According to HSE06@PBE, disodium disilicate in Ccc2, #37 has a calculated min. direct gap of 6.386 eV.